Computed values

Within HSE06-D3(BJ)//r2SCAN+rVV10, the reaction O-H* + In(NMe2)3 → O-In(NMe2)2* + HNMe2 (first ligand exchange) on hydroxylated (111) surface of bixbyite-type In<sub>2</sub>O<sub>3</sub>, bearing 3.4 bridging OH groups per square nanometre (1.78 nm² slab cell) (remark: not checked against measurements) is found to have an adsorption energy before reaction (negative if bound) of -3.14 eV and a reaction energy (from the separated reactants to the separated products, at the best site found) of -2.40 eV. CH<sub>3</sub>NC(CH<sub>3</sub>)(O)NCH<sub>3</sub> on Ru(0001) was studied in rev-vdW-DF2, where its net Bader charge on the adsorbate equals -1.04 e, its work function change on adsorption (one adsorbate per 1.02 nm²) equals -1.13 eV and its highest harmonic wavenumber of the adsorbate equals 3053 cm-1. Within HSE06, an O vacancy near the interface of amorphous HfO2 on amorphous In3GaZn2O8 (5.5 Å into the amorphous HfO2 from interface 1, at a site bonded to 4 Hf, Fermi level at the VBM of amorphous In3GaZn2O8, against O2 molecules) (remark: one site in one model; a nearby site is lower; a lower state of another sort isn't counted; a lower structure may be missing; not checked against measurements) is found to have a formation energy (charge +2) of -0.43 eV. Within RPBE ΔSCF on r2SCAN+rVV10 geometries, an F atom (bonded to 3 Cu of the surface) of adsorbed atomic F on clean Cu(111) surface (adsorbed at an areal density of 1.14/nm²) (remark: not checked against measurements) is found to have a core-level F 1s binding-energy shift (relative to F bonded to H in gaseous HF, after adding the adsorbate-free surface's work function) of -6.62 eV. The step running along the [1-11] direction on the (110) facet of NiAl (space group Pm-3m) (vicinal (5 4 -1), 10.5 Å terraces, step height 1 ML, no reconstruction, Ni site with CN = 8 for r<sub>cut</sub> = 2.98 Å) was studied in PBEsol, where its outward displacement from the bulk site (normal to the vicinal surface) equals -0.22 Å, its mean change in its bond lengths from the bulk equals -3.5 % and its centre of its occupied d states (relative to the Fermi level) equals -1.81 eV. polar orthorhombic (Pca21) ZrO2 with Al on 6.25% of the cation sites and compensating vacancies on 1.56% of the O sites ((001) film at -2% biaxial strain, one quasi-random Zr30Al2O63 cell, uniform polarization reversal with oxygen crossing the cation planes, through Pbcm) was studied in r2SCAN (remark: the same calculation in r2SCAN+rVV10 missed its lab check; real films switch at far lower fields), where its intrinsic coercive field from the path's steepest slope (forward) equals 16.0 MV/cm and its intrinsic coercive field from the path's steepest slope (backward) equals 12.4 MV/cm. Pt at a substitutional site paired with a C interstitial (Pt<sub>Si</sub>–C<sub>i</sub>) in c-Si (charge +1, spin 1/2, about Cs symmetry, nucleus: C with 3 Si at 1.81 to 1.84 Å, part of the defect and with the most spin) was studied in PBEsol on HSE06 geometries, where its isotropic ¹³C hyperfine coupling a equals 34.8 MHz, its axial ¹³C hyperfine coupling b (A∥ = a + 2b) equals 36.0 MHz and its net spin on the atom (in its Voronoi cell) equals 0.417 electrons. Interstitial Ti in GaAl7N8 (space group Cm) (an ordered alloy) was studied in r2SCAN (remark: the spin is unsure; a lower state may be missing), where its local moment on the Ti atom (charge +3, in its PAW sphere) equals 0.80 μB, its local moment on the Ti atom (charge +2, in its PAW sphere) equals 1.46 μB, its local moment on the Ti atom (charge 0, in its PAW sphere) equals 1.50 μB and its local moment on the Ti atom (charge -1, in its PAW sphere) equals 0.41 μB.